| Formula | Space group | Case | Theory | Remark | Result |
|---|---|---|---|---|---|
| C2H10Li2N2O8S2 | #15 | hole transport | r2SCAN+SOC | The holes are so heavy that they may hop rather than move in bands, which the calculation assumes | Seebeck coefficient at 300 K (doping 1e+18 per cm³) 832 μV/K; Seebeck coefficient at 300 K (doping 1e+19 per cm³) 634 μV/K; Seebeck coefficient at 300 K (doping 1e+20 per cm³) 436 μV/K; Seebeck coefficient at 300 K (doping 1e+21 per cm³) 240 μV/K |
| SrZrWO6 | #163 | hole transport | r2SCAN+SOC | - | Seebeck coefficient at 300 K (doping 1e+18 per cm³) 712 μV/K; Seebeck coefficient at 300 K (doping 1e+19 per cm³) 514 μV/K; Seebeck coefficient at 300 K (doping 1e+20 per cm³) 317 μV/K; Seebeck coefficient at 300 K (doping 1e+21 per cm³) 130 μV/K |
| SrAlSiN3 | P21 | electrons | HSE06+SOC | - | Seebeck coefficient at 300 K (doping 1e+18 per cm³) -536 μV/K; Seebeck coefficient at 300 K (doping 1e+19 per cm³) -342 μV/K; Seebeck coefficient at 300 K (doping 1e+20 per cm³) -178 μV/K; Seebeck coefficient at 300 K (doping 1e+21 per cm³) -81 μV/K |
| Ba5Bi2O2 | #123 | n-type carriers | HSE06+SOC | - | Seebeck coefficient at 300 K (doping 1e+18 per cm³) -297 μV/K; Seebeck coefficient at 300 K (doping 1e+19 per cm³) -140 μV/K; Seebeck coefficient at 300 K (doping 1e+20 per cm³) -42 μV/K |
| NaPd3Si2 | Imm2 | electrons | HSE06+SOC | - | Seebeck coefficient at 300 K (doping 1e+18 per cm³) -8 μV/K; Seebeck coefficient at 300 K (doping 1e+19 per cm³) -8 μV/K; Seebeck coefficient at 300 K (doping 1e+20 per cm³) -8 μV/K; Seebeck coefficient at 300 K (doping 1e+21 per cm³) -5 μV/K |
| MgHgZn2Se4 | #121 | n-type carriers | r2SCAN+SOC | - | Seebeck coefficient at 300 K (doping 1e+18 per cm³) -241 μV/K; Seebeck coefficient at 300 K (doping 1e+19 per cm³) -87 μV/K; Seebeck coefficient at 300 K (doping 1e+20 per cm³) -24 μV/K |
| SrSi7P10 | #1 | hole transport | r2SCAN+SOC | The undoped crystal's own electrons and holes change the coefficient by 10 μV/K or more up to 10¹⁹ per cm³ at 900 K, and the second set's often at heavier doping and lower temperature too. Those values hang on the gap, and on giving electrons and holes the same relaxation time. r2SCAN usually makes a gap too narrow. HSE06 gives these bands a gap of 1.36 eV | Seebeck coefficient at 300 K (doping 1e+18 per cm³) 591 μV/K; Seebeck coefficient at 300 K (doping 1e+19 per cm³) 393 μV/K; Seebeck coefficient at 300 K (doping 1e+20 per cm³) 203 μV/K; Seebeck coefficient at 300 K (doping 1e+21 per cm³) 49 μV/K |
| MgZr2O5 | Cmcm | holes | r2SCAN+SOC | - | Seebeck coefficient at 300 K (doping 1e+18 per cm³) 678 μV/K; Seebeck coefficient at 300 K (doping 1e+19 per cm³) 480 μV/K; Seebeck coefficient at 300 K (doping 1e+20 per cm³) 284 μV/K; Seebeck coefficient at 300 K (doping 1e+21 per cm³) 111 μV/K |